Simulation summary

Q: What does r2SCAN+rVV10 give for the (10-1) facet of CuNdCsTe3 (P21/m)?
A: The electron work function is 4.94 eV.

Q: What does DFT-r2SCAN give for the (11-23) facet of Rh3Ca2Sb (R-3m)?
A: The electron work function is 3.58 eV.

Q: What does DFT-r2SCAN give for the (10-11) facet of BeZr6B11 (P-62m)?
A: The electron work function is 3.74 eV.

Q: What does DFT-r2SCAN give for the (11-22) surface of Rh3AlBi2 (P63/mcm)?
A: The electron work function is 4.25 eV.

Q: What does DFT-r2SCAN give for the (102) facet of Rb3Te (Pnma)?
A: The electron work function is 2.15 eV.

Task: estimate the DFT-r2SCAN result for the (110) facet of GaZn2Y (Cmcm).
Answer: electron work function 3.41 eV

Q: What does DFT-PBEsol give for the (01-15) facet of Zr3N2 (R-3m)?
A: The electron work function is 3.36 eV.

Q: What does DFT-r2SCAN give for the (116) facet of AlPt7Sr2As3 (I-4m2)?
A: The electron work function is 4.33 eV.

Q: What does DFT-PBEsol give for the (112) surface of TiPt4Zn2Al (P4/mmm)?
A: The electron work function is 4.79 eV.

Task: estimate the r2SCAN+D4 result for the (10-14) facet of W6Ta (R-3m).
Answer: electron work function 4.36 eV

Q: What does DFT-r2SCAN give for the (113) facet of W7Ti (P4/mmm)?
A: The electron work function is 4.42 eV.

Task: estimate the DFT-r2SCAN result for the (103) facet of Ga8Cu2Ca (I4/mmm).
Answer: electron work function 3.95 eV

Task: estimate the DFT-r2SCAN result for the (112) surface of MnAg3 (P4/nmm).
Answer: electron work function 4.01 eV

Task: estimate the DFT-r2SCAN result for the (201) facet of Ni4H3 (Cmmm).
Answer: electron work function 4.83 eV

Task: estimate the r2SCAN+rVV10 result for the (0001) surface of La4Te3I2 (P-3m1).
Answer: electron work function 3.73 eV

Task: estimate the DFT-r2SCAN result for the (110) facet of Al2PtLi (Fm-3m).
Answer: electron work function 3.73 eV

Q: What does DFT-r2SCAN give for the (112) facet of Ga8CuSc2 (P4/mmm)?
A: The electron work function is 4.24 eV.

Q: What does DFT-r2SCAN give for the (114) facet of ScSi (I41/amd)?
A: The electron work function is 3.71 eV.

Q: What does DFT-PBEsol give for the (103) facet of Re2Ta2Ti (I4/mmm)?
A: The electron work function is 4.41 eV.

Q: What does DFT-r2SCAN give for the (110) facet of AuRa (Pm-3m)?
A: The electron work function is 2.28 eV.

Q: What does DFT-PBEsol give for the (101) surface of RhGa6 (Ccce)?
A: The electron work function is 4.37 eV.

Q: What does DFT-r2SCAN give for the (210) surface of LiBaO (P4/nmm)?
A: The electron work function is 1.99 eV.

Q: What does DFT-r2SCAN give for the (0001) facet of ordered Ba0.5Ca0.5Ag2 (P6/mmm)?
A: The electron work function is 1.95 eV.

Q: What does DFT-r2SCAN give for the (301) surface of Mo2MnB2 (P4/mbm)?
A: The electron work function is 4.39 eV.